First-principles data

Crystal  System  Theory  Remark  Energy of molecular adsorption, with negative values meaning bound [eV]
pristine Cu(111)  tetrakis(ethylmethylamido)hafnium adsorbed on a full inhibitor layer of butylphosphonic acid (bound by BuPO3H2 → PC4H10O3* + ½ H2; 5.4 per nm²), less one molecule per cell,, cell footprint 1.48 nm²  optB88-vdW//r²SCAN+rVV10  not checked against measurements; the reference layer relaxed to a lower form  -0.86
pristine W(110)  hexanethiol adsorbed, cell footprint 1.13 nm²  RPBE//r²SCAN+rVV10  not checked against measurements  -0.66
methylated a-SiO$_2$ (SiOCH model) with 2.8 Si-CH$_3$ and 1.4 OH per nm²  RuO4 adsorbed on a full inhibitor layer of acetic acid (bound by AcOH + OH* → C2H3O2* + H2O; 0.7 per nm²), cell footprint 1.45 nm²  rev-vdW-DF2//r²SCAN+rVV10  not checked against measurements; one patch of a glass that a learned potential made; the slab may have a lower form  -0.46
amorphous HfO2 with 6.7 OH per nm²  dimethylbis(methylcyclopentadienyl)hafnium adsorbed on a full inhibitor layer of butanethiol (bound by BuSH + OH* → C4H9S* + H2O; 3.3 per nm²), 1.19 nm² cell  r²SCAN+rVV10  not checked against measurements; one patch of a glass that a learned potential made  -0.80
pristine Ru(0001)  RuO4 adsorbed on a full inhibitor layer of acetylacetone (enol) (bound by Hacac → C5H7O2* + ½ H2; 2.5 per nm²), less one molecule per cell,, cell footprint 1.57 nm²  optB88-vdW//r²SCAN+rVV10  not checked against measurements  -4.12
bare Mo(110)  HfCl4 adsorbed on a full inhibitor layer of bis(dimethylamino)dimethylsilane (bound by SiMe2(NMe2)2 → SiC6H17N2* + ½ H2; 2.0 per nm²), 1.54 nm² cell  r²SCAN+rVV10  not checked against measurements; it binds more strongly between the inhibitors  -0.52
a-Al$_2$O$_3$ (7.2 OH/nm²)  tricarbonyl(1,3-cyclohexadiene)ruthenium adsorbed, cell footprint 1.11 nm²  rev-vdW-DF2//r²SCAN+rVV10  not checked against measurements; one patch of a glass that a learned potential made; the slab has a lower form  -0.79
a-Si$_3$N$_4$ slab terminated by NH$_2$ (4.3 nm⁻²) and NH (4.3 nm⁻²)  tetrakis(dimethylamido)hafnium adsorbed on a full inhibitor layer of trichloro(propyl)silane (bound by Si(nPr)Cl3 + H* → SiC3H7Cl2* + HCl; 2.6 per nm²), less one molecule per cell,, cell footprint 1.16 nm²  ωB97M-V//r²SCAN+rVV10  not checked against measurements; a better pose may have been missed; one patch of a glass that a learned potential made; the slab has a lower form  -0.72
TiN (100), bare  (2,4-dimethylpentadienyl)(ethylcyclopentadienyl)ruthenium adsorbed on a full inhibitor layer of butanethiol (bound by BuSH → C4H9S* + ½ H2; 5.6 per nm²), cell footprint 1.78 nm²  r²SCAN+rVV10  not checked against measurements; the reference layer relaxed to a lower form  -0.46
Cu2O(100) with 5.6 bridging OH per nm² (a model of copper's native oxide)  acetic acid adsorbed, 1.43 nm² cell  r²SCAN+rVV10  not checked against measurements  -0.94
H-terminated Si(100)-(2×1), one H per surface dimer atom  dicarbonyl(cyclopentadienyl)(ethyl)ruthenium adsorbed, cell footprint 1.18 nm²  HSE06-D3(BJ)//r²SCAN+rVV10  not checked against measurements  -0.63